Computed values

We ran r²SCAN+rVV10 on tetrakis(dimethylamido)hafnium adsorbed on a full inhibitor layer of ethanethiol (bound by EtSH → C2H5S* + ½ H2; 6.1 per nm²) on bare W(110) slab (lateral cell area: 1.48 nm²) and found that its shortest H···H distance between the molecule and an inhibitor is 2.13 Å, its vertical distance of the precursor's Hf above the undisturbed layer's highest heavy atom is 3.9 Å and its sum of the Bader net atomic charges over the adsorbed molecule is 0.02 e.
We ran r²SCAN+rVV10 on tricarbonyl(trimethylenemethane)ruthenium adsorbed on a full inhibitor layer of iodoethane (bound by EtI → C2H4* + I* + ½ H2; 2.5 per nm²) on bare Ru(0001) slab (lateral cell area: 1.57 nm²) and found that its shortest H···H distance between the molecule and an inhibitor is 2.26 Å, its vertical distance of the precursor's Ru above the undisturbed layer's highest heavy atom is 3.4 Å and its sum of the Bader net atomic charges over the adsorbed molecule is -0.05 e.
We ran r²SCAN+rVV10 on tricarbonyl(trimethylenemethane)ruthenium adsorbed on a full inhibitor layer of hexanethiol (bound by HexSH → C6H13S* + ½ H2; 5.6 per nm²), less one molecule per cell, on bare TiN(100) (1.78 nm² cell) (remark: its electronic state is in doubt) and found that its shortest H···H distance between the molecule and an inhibitor is 2.18 Å, its vertical distance of the precursor's Ru above the undisturbed layer's highest heavy atom is 2.0 Å and its sum of the Bader net atomic charges over the adsorbed molecule is -0.02 e.